Calculated properties

r²SCAN+rVV10 run on CrNa2F4 (P21/c) finished: density = 3.33 g/cm^3, decomposition energy ΔE_d (compound minus competing phases) = 91 meV per atom, atomisation energy per atom = 4.25 eV per atom
r²SCAN+rVV10 run on Cs3SbTe4 (I-43m) finished: density = 4.60 g/cm^3, decomposition energy ΔE_d (compound minus competing phases) = 37 meV per atom, atomisation energy per atom = 2.73 eV per atom
DFT (r2SCAN) run on MnLiTe2 (P3m1) finished: density = 4.32 g/cm^3, atomisation energy per atom = 2.91 eV per atom, density of states at the Fermi energy = 0.463 per eV per atom
DFT (r2SCAN) run on FeN2 (Pnnm), non-spin-polarized finished: density = 6.17 g/cm^3, atomisation energy per atom = 4.55 eV per atom, density of states at the Fermi energy = 0.381 per eV per atom